DFT results

DFT (PBEsol) predicts that a (11-20)-oriented surface of Gd-Ga compound GdGa2 [P6/mmm, hexagonal] (4.2 Å slab) has a D(E) averaged from about 0.2 eV below to about 0.2 eV above E_F of 1.133 states/eV per atom, a spin polarization near E_F of -21.49 % and a highest spin moment of any atom of 7.107 μB. vdW-DF predicts that a (11-20)-oriented surface of ordered Ti2CGe0.5Sn0.5 [P-6m2, hexagonal] (7.8 Å slab) has a D(E) averaged from about 0.2 eV below to about 0.2 eV above E_F of 0.554 states/eV per atom. r2SCAN+SOC gives a (110) thin film of Eu-In compound EuIn4 (about 9 Å thick, with magnesium in place of the outermost indium) (remark: doubtful) a D(E) averaged from about 0.2 eV below to about 0.2 eV above E_F of 0.621 states/eV per atom. hybrid DFT (HSE06) predicts that a (100)-oriented surface of rhodium germanide Rh2Ge [Pnma, orthorhombic] (5.4 Å slab) has a D(E) averaged from about 0.2 eV below to about 0.2 eV above E_F of 0.457 states/eV per atom. DFT (PBEsol) predicts that a (10-10)-oriented surface of Mg-Rh-Al compound Mg2RhAl3 [P63/mmc, hexagonal] (9.1 Å slab) (remark: doubtful) has a D(E) averaged from about 0.2 eV below to about 0.2 eV above E_F of 0.458 states/eV per atom. hybrid DFT (HSE06) gives a (110)-oriented surface of Pt-Al compound Pt5Al [P4/mmm, tetragonal] (7.9 Å slab) (remark: doubtful) a D(E) averaged from about 0.2 eV below to about 0.2 eV above E_F of 0.529 states/eV per atom. DFT (LDA) predicts that a (11-20)-oriented surface of Sr-Pd-Ga compound SrPdGa2 [R-3m, rhombohedral] (8.6 Å slab) has a D(E) averaged from about 0.2 eV below to about 0.2 eV above E_F of 0.711 states/eV per atom. r2SCAN+rVV10 gives a (10-10)-oriented surface of lithium yttrium copper phosphide LiYCu2P2 [P-3m1, trigonal] (6.8 Å slab) a D(E) averaged from about 0.2 eV below to about 0.2 eV above E_F of 0.128 states/eV per atom. DFT (r2SCAN) predicts that a (001)-oriented surface of W-Pt compound WPt3 [Pmmn, orthorhombic] (9.7 Å slab) has a D(E) averaged from about 0.2 eV below to about 0.2 eV above E_F of 0.646 states/eV per atom. DFT (PBEsol) predicts that a (010)-oriented surface of La-Y-Co compound LaYCo2 [Amm2, orthorhombic] (8.0 Å slab) has a D(E) averaged from about 0.2 eV below to about 0.2 eV above E_F of 0.946 states/eV per atom. r2SCAN+rVV10 predicts that the (101) surface of Mg3AuAg2 [P4/mmm] (9.3 Å film) has a D(E) averaged from about 0.2 eV below to about 0.2 eV above E_F of 0.346 states/eV per atom. DFT (r2SCAN) predicts that a (110)-oriented surface of V-W compound VW [Fd-3m, cubic] (8.7 Å slab) has a D(E) averaged from about 0.2 eV below to about 0.2 eV above E_F of 0.964 states/eV per atom.